[hybrid DFT (HSE06)] Sr3GeO (Pnma), +2.4% uniaxial strain along [010], other dimensions held (remark: doubtful: the k-mesh, or the interpolation on it, may be too coarse): calculated E_gap = 0.8 eV